DFT results

DFT-HSE06 predicts that the (010) surface of Ti2NbMo3 [Amm2] (4.4 Å film) (remark: doubtful) has a density of states within about 0.2 eV of the Fermi level of 0.953 states/eV per atom. DFT-HSE06 gives Fe substituting for In (site 1 of 8) in In4P3As [Pm] (1 in 16) a computed gap between filled and empty levels of 0.730 eV, a net spin moment of the cell of 5 μB and a largest spin moment on one atom of 3.812 μB.